CuAs2O6 [C2/m], (111) surface
functional: r²SCAN+U+rVV10
surface formation energy: 1.14 J m⁻²

ScTi2N2 [Immm], (105) surface
functional: r2SCAN
surface formation energy: 1.85 J m⁻²

BaBiBS4 [C2/m], (001) surface
functional: r²SCAN+rVV10
surface formation energy: 0.30 J m⁻²

Sn4P3 (tetratin triphosphide) [#166], (10-14) facet
functional: r²SCAN+rVV10
surface formation energy: 0.62 J m⁻²

V12Ga3Ge [#47], (212) facet
functional: r2SCAN
surface formation energy: 2.19 J m⁻²

Bi3SbO7 [#2], (110) facet
functional: r2SCAN
remark: may be polar
surface formation energy: 0.72 J m⁻²

Zr5Ge3 [P63/mcm], (10-12) surface
functional: PBEsol
surface formation energy: 1.90 J m⁻²

PmTiSbO6 [#149], (11-20) facet
functional: r2SCAN
surface formation energy: 1.30 J m⁻²

Ruddlesden-Popper SrLa2Al2O7, (001) facet
functional: r2SCAN
surface formation energy: 0.98 J m⁻²

Mg17Zn9NiO27 [#160], (11-23) facet
functional: r2SCAN
remark: perhaps lowered by a distortion
surface formation energy: 2.04 J m⁻²

Sc3Pt5 [P-62m], (11-21) surface
functional: r2SCAN
surface formation energy: 1.44 J m⁻²

UHf4N5 [#166], (10-14) facet
functional: r2SCAN
surface formation energy: 2.18 J m⁻²

Gd2Ti2O7 [Fd-3m], (110) surface
functional: r2SCAN
surface formation energy: 1.24 J m⁻²

Ho2TeS2 [#164], (01-12) facet
functional: r2SCAN
surface formation energy: 0.55 J m⁻²

Mg2HgS3 [#43], (010) facet
functional: LDA
surface formation energy: 0.55 J m⁻²

gamma-brass Ag5Zn8, (110) facet
functional: r2SCAN
surface formation energy: 1.02 J m⁻²

Zn2Fe3CrO8 [R-3m], (11-23) surface
functional: r²SCAN+U
surface formation energy: 1.60 J m⁻²

Ag3Sb4Te8 [#10], (11-2) facet
functional: r²SCAN+rVV10
remark: perhaps lowered by a distortion
surface formation energy: 0.17 J m⁻²

Hf2Al3C4 [#194], (0001) facet
functional: r2SCAN
surface formation energy: 1.69 J m⁻²

Ag3Sn4Se8 [#12], (110) facet
functional: r2SCAN
surface formation energy: 0.28 J m⁻²

C14 W2Ni3Si, (21-30) facet
functional: r2SCAN
surface formation energy: 3.11 J m⁻²

HfGe [#62], (211) facet
functional: r2SCAN
surface formation energy: 1.47 J m⁻²

Nd3TaO7 [#20], (110) facet
functional: r2SCAN
surface formation energy: 1.12 J m⁻²

Ti4In2CN [#164], (01-11) facet
functional: r2SCAN
surface formation energy: 1.90 J m⁻²